| Formula | Symmetry | System | Functional | Remark | Largest moment on an atom in RPBE [μB] |
|---|---|---|---|---|---|
| Dy2Ni3B6 | Cmmm, No. 65 | compare: mixture | RPBE | 4f moments left out | 0.00 |